Computed values

r²SCAN+rVV10 predicts that In3AlN3As (Pm) has a calculated band gap of 0.0 eV.
MACE-MPA-0 (machine-learned potential) gives LaZn2GaAl (Imm2) (under biaxial strain of +1% in the (001) plane) a volume of 20 Å³ per atom.
r²SCAN predicts that InAl5As4P2 (P3m1) has a shear modulus (Hill average) of 42.81 GPa, a Young's modulus (Hill average) of 108.3 GPa, an elastic constant C11 of 139.5 GPa, an elastic constant C12 of 52.44 GPa and an elastic constant C13 of 36.57 GPa.
vdW-DF gives VMoWReSe8 (Pmm2) an energy of formation of -0.4 eV per atom.
PBE gives Sc11Fe3Ir (Fm-3m) a volume of 19 Å³ per atom.
r²SCAN predicts that AuInSn (R3m) has a density of 9.768 g/cm³, a mean distance to the nearest neighbour of 2.844 Å, a lattice constant a of 3.672 Å, a lattice constant c of 18.80 Å and a mean distance from the Au site to its 12 nearest neighbours of 3.259 Å.
GLLB-SC predicts that PbHg2S3 (P3m1) (on the lattice of PbCd2S3) has a mean electron mass of 0.19 electron masses.
PET-MAD-S 1.6 (machine-learned potential) gives Ag3GeF7 (R3m) an energy of formation of -1.8 eV per atom.
HSE06 gives TiNi6Al (Pmm2) a calculated band gap of 0.0 eV.
PET-OMAD-S (machine-learned potential) predicts that Sn2Pb2SeTe3 (Cmmm) has a bulk modulus of 40 GPa.
OFR2 gives RaSrCaFeO6 (F-43m) a net moment of 0.4 μB per atom.
MVS gives CrCo3 (I4/mmm) (under biaxial strain of +1% in the (001) plane) (remark: doubtful) a calculated band gap of 0.0 eV.